Computed values

When Ba<sub>4</sub>Mn<sub>3</sub>NiAs<sub>4</sub>N<sub>2</sub> (P1, No. 1) is calculated with MACE-MPA-0 (machine-learned potential) (remark: doubtful: the cell and its end members may not have kept one structure), the Ba<sub>2</sub>Ni<sub>2</sub>As<sub>2</sub>N–Ba<sub>2</sub>Mn<sub>2</sub>As<sub>2</sub>N mixing energy (C2/m endmembers as reference) is -27.00 meV per atom.